Simulation summary

| formula | space group | system | method | remark | principal ¹⁷⁷Hf hyperfine value (smallest in size) [MHz] | principal ¹⁷⁷Hf hyperfine value (middle in size) [MHz] | principal ¹⁷⁷Hf hyperfine value (largest in size) [MHz] |
|---|---|---|---|---|---|---|---|
| monoclinic HfO2 | P21/c | vanadium (V, which isn't a vacancy) on Hf's site, charge +2, spin 1/2, about C1 symmetry, nucleus: Hf with 7 O at 2.01 to 2.29 Å, 2.14 Å from the atom with the most spin | HSE | hardly checked against measurements for such a metal; a lower, rearranged state exists; the isotropic part lacks core polarization | -16.9 | -17.9 | -19.6 |